Calculated properties

Task: estimate the r2SCAN molecular dynamics result for one impact of a neutral 25 eV Ne atom on fluorinated monoclinic HfO2(-111), with 18.3 F per nm² (incident along the normal, on a line that passes 1.14 Å from F 1.0 Å above the top and 1.30 Å from Hf 0.5 Å below the top, slab at 0 K) (remark: one trajectory, not a mean).
Answer: largest depth attained by Ne along the inward normal from the uppermost host atom (negative above it) 2.40 Å, projectile–F distance of closest approach 1.48 Å, projectile–Hf distance of closest approach 1.86 Å, projectile–O distance of closest approach 1.61 Å, highest recoil energy among the slab's oxygen atoms 3.44 eV and highest recoil energy among the slab's hafnium atoms 1.45 eV